Formula	Space group	Case	Theory	Result
In2SeS	P-6m2	+2% biaxial strain in the (0001) plane, other dimensions held	SevenNet-l3i5+D3(BJ) (machine-learned potential)	strain energy 6.956 meV atom⁻¹; mean in-plane stress (negative in compression) 1.892 GPa
rock-salt ZnO	Fm-3m	-1.5% uniaxial strain along [111], other dimensions held	PET-MAD-S 1.6 (machine-learned potential)	strain energy 2.088 meV atom⁻¹; σ (uniaxial, tension positive) -4.662 GPa
Ba2Ag2Zn4GaPb	C2, monoclinic	under uniaxial strain of -1.6% in the [010] direction	PET-OMAD-S (machine-learned potential)	strain energy 0.730 meV atom⁻¹; σ (uniaxial, tension positive) -0.651 GPa
SiO2	P212121, orthorhombic	+1% equibiaxial strain in (001)	Tersoff (force field)	strain energy 0.667 meV atom⁻¹; mean in-plane stress (negative in compression) 0.700 GPa